Simulation summary

1. trigonal Se(10-10), outermost layer Se, subsurface Se and Se, from the bulk band edges: HSE06 ionization potential 5.48 eV [experiment: Se (P3121): ionisation energy = 6 eV (photoemission threshold)]
2. BiFe(SeO3)3 (P212121), (001) surface, ending in Se over O, from the bulk band edges: r2SCAN+U ionization potential 6.80 eV
3. Ba2Y2O5(100) (No. 12), outermost layer O, subsurface Ba, from the bulk band edges: r²SCAN ionization potential 3.52 eV
4. FeVO4(010) (No. 63), outermost layer half a plane of Fe, subsurface 2 O, from the bulk band edges: HSE06 ionization potential 9.19 eV
5. Ba2CaMgAl2F14 (C2/c), (001) surface, ending in F over F and BaAlF, from the bulk band edges: HSE06 ionization potential 10.17 eV
6. double perovskite NaNd2IrO6(010), outermost layer O, subsurface O, from the bulk band edges: r²SCAN (remark: 4f levels left out) ionization potential 4.68 eV
7. Bi2MgO4(20-1) (No. 12), outermost layer Bi, subsurface O, from the bulk band edges: r²SCAN ionization potential 5.36 eV
8. Sn5TeSe4(110) (No. 79), outermost layer half a plane of SnTe, subsurface SnSe, from the bulk band edges: HSE06 ionization potential 4.42 eV